Calculated properties

With DFT (r2SCAN), we obtain for Ga1 In8 Pt3 in #221 a V_zz at the In nucleus of 5.72 ×10²¹ V/m², an EFG asymmetry parameter η at the In site of 0.00, an unsigned quadrupole coupling constant (QCC) of In of 107 MHz, an In NQR frequency ν_NQR (highest line) of 17.8 MHz and a V_zz at the Ga nucleus of 0.00 ×10²¹ V/m².